DFT results

r2SCAN+rVV10 predicts that La3MgAlTe7 [P63] has a formation energy relative to the convex hull of 0.0 meV/atom, an atomisation energy per atom of 4.46 eV per atom, a density ρ of 5.91 g/cm³ and a formation energy E_f calculated with spin–orbit coupling (SOC) of -1.466 eV per atom.